Computed values

short-circuited Ru(0001)/Hf0.5Zr0.5O2(111)/Ru(0001) capacitor with a polar Pca2_1 film, 6 cation planes thick, ordered alloy, at -2% biaxial strain, hcp Ru strained to fit the film, abrupt single-domain model, polarization counted from cubic fluorite by TASK on r2SCAN+rVV10 geometries (remark: not checked against measurements) -> Ez in the film (+z along the out-of-plane polarization) 1.7 MV/cm
atomic F adsorbed on Mo(110), with half a layer of O in threefold hollows (2×1), coverage 0.89 per nm² by r2SCAN+rVV10 -> E_def(surface) 0.12 eV, adsorbate-surface interaction energy relative to the deformed fragments -5.02 eV, nonlocal dispersion component of E_ads -0.11 eV, ΔZPE of adsorption 0.05 eV, highest normal-mode wavenumber of the adsorbate in the harmonic approximation 435 1/cm
gas-phase reaction Se(NiPr2)2 → Se(NHiPr)(NiPr2) + propene by transition-state theory on ωB97M-V//PBE0-D3(BJ) (remark: not checked against measurements) -> base-10 logarithm of the high-pressure limiting rate constant (in s⁻¹) at 200 °C -17.1, base-10 logarithm of the high-pressure limiting rate constant (in s⁻¹) at 300 °C -11.8, base-10 logarithm of the high-pressure limiting rate constant (in s⁻¹) at 400 °C -8.1
methylated a-SiO2 representing SiOCH, with surface densities of 2.8 nm⁻² for Si-CH3 and 1.4 nm⁻² for OH, reaction O-H* + Ru(tmm)(CO)3 → O-Ru(CO)3(tmm·H)* (Ru(tmm)(CO)3 = tricarbonyl(trimethylenemethane)ruthenium) at a full inhibitor layer of (dimethylamino)trimethylsilane (bound by SiMe3(NMe2) + H* → SiC3H9* + C2H7N; 0.7 per nm²), 1.45 nm² cell, gas at 10 Pa by transition-state theory on r2SCAN+rVV10 (remark: not checked against measurements; one patch of a glass that a learned potential made; the product can fall back, so it assumes a further step that takes 1 s; the slab may have a lower form; with estimated vibrations) -> log10 of the net rate per site in s⁻¹ at 150 °C, ignoring competing reactions -18.7, log10 of the net rate per site in s⁻¹ at 250 °C, ignoring competing reactions -17.7, log10 of the net rate per site in s⁻¹ at 350 °C, ignoring competing reactions -17.1
the reaction CH3CHC(O)CHCHCHC* → CH3CHC(O)CCHCHC* + H* on Ir(111) by harmonic transition-state theory on r2SCAN+rVV10//rev-vdW-DF2 (remark: the same calculation in rev-vdW-DF2 missed its lab check on barriers) -> log10 of the forward rate constant in s⁻¹ at 200 °C 5.1, log10 of the forward rate constant in s⁻¹ at 300 °C 6.6, log10 of the forward rate constant in s⁻¹ at 400 °C 7.6, log10(k_rev/s⁻¹) at 300 °C, per site at unit coverages 7.1
clean ruthenium (0001) surface, reaction Ru(tmm)(CO)3 → C7H5O3Ru* + H* (by C-H scission; Ru(tmm)(CO)3 = tricarbonyl(trimethylenemethane)ruthenium) at a full inhibitor layer of pyridine (bound by pyridine → pyridine*; 2.5 per nm²), 1.57 nm² cell by r2SCAN+rVV10 (remark: an unconfirmed saddle; the inhibitors move aside, over an unknown barrier) -> r‡(C–H) for the reacting atoms 1.56 angstrom, r‡(H–Ru) for the reacting atoms 1.62 angstrom, r‡(C–Ru) for the reacting atoms 2.07 angstrom
low-density a-InGaZnO4 model with ρ = 5.53 g·cm⁻³, O atom (bonded to 1 In, 1 Ga and 1 Zn at 1.84 to 2.16 Å), defect-free, quenched sample 1 by HSE06 on r2SCAN geometries (remark: such values missed their lab check; a learned potential made the glass) -> C_Q (e²qQ/h) of ¹⁷O 4.77 MHz
gas-phase elimination of the NH⁻ anion from HN3⁻ to leave N2, parent molecule: hydrazoic acid by ωB97M-V//ωB97X-D3(BJ) (remark: not checked against measurements; the ion is at best metastable) -> ΔE_diss(0 K) 0.25 eV
hydrolysis in liquid water of the Si–C linkage of a Si(CH3)3-CH3 cluster representing a low-dielectric-constant organosilicate, 3 further explicit waters, in pure water, dissociative path by ωB97M-V/C-PCM//B3LYP-D4 (remark: this method missed its lab check; the change with temperature is unreliable) -> log10 of the per-bond transition state theory rate in s⁻¹ at 80 °C in pure H2O -22.4, log10 of the per-bond transition state theory rate in s⁻¹ at 160 °C in pure H2O -17.1
a-In2O3, In atom (bonded to 6 O; 3.76 Å from the defect) at interstitial H (charge -1; as a hydroxyl; nearest metals In at 2.6 Å, In at 2.6 Å, In at 2.8 Å, In at 2.9 Å and In at 3.0 Å) by DFT (r2SCAN) (remark: such values missed their lab check, which had only other elements; a learned potential made the glass; it may ionize in a larger cell; metals trap two of the electrons, and in HSE06 such forms are almost never as stable as charge +1; includes a lasting rearrangement of the glass) -> ¹¹⁵In quadrupolar coupling constant C_Q 216 MHz, electric field gradient asymmetry parameter 0.24
Si3Ge (P-4m2) with a substitutional As concentration of 7.5×10²⁰/cm³ (2.08% of Si lattice sites), ordered alloy, periodic array of neutral dopants, site beside 2 Si and 2 Ge, at the undoped r2SCAN lattice, site symmetry mm2, no spin-orbit coupling by DFT (r2SCAN) (remark: not checked against measurements; another form is close in energy, and other methods may prefer it) -> energy of the conduction valley at 0.33 of the way from Γ to Z relative to the band edge (undoped host) 0.189 eV, change on doping in the energy of the conduction valley at 0.33 of the way from Γ to Z relative to the band edge -0.024 eV
dissociative electron capture by gaseous ScI2(OH) to give ScI(OH)⁻ and atomic iodine by CCSD(T)//ωB97X-D3(BJ) (remark: not checked against measurements) -> thermochemical reaction threshold ΔE(0 K) 2.56 eV